Computed values

| formula | system | functional | remark | ²⁹Si isotropic hf coupling (Axx + Ayy + Azz)/3 [MHz] | b(²⁹Si) (A∥ = a + 2b) [MHz] |
|---|---|---|---|---|---|
| diamond cubic Si | interstitial C atom (C_{i}), charge +1, spin 1/2, about C2v symmetry, nucleus: Si with 4 Si at 2.34 to 2.36 Å, 6.77 Å from the atom with the most spin, mean of 4 alike | PBEsol on HSE06 geometries | another electronic state than HSE06's; the isotropic part lacks core polarization | -2.17 | 0.05 |
| beta-Si3N4 | interstitial N (N_{i}), charge -2, spin 1/2, about C1 symmetry, nucleus: Si with 5 N at 1.75 to 1.89 Å, 1.83 Å from the atom with the most spin | r2SCAN on HSE06 geometries | this charge is never the stable one; the isotropic part lacks core polarization | 10.1 | -2.56 |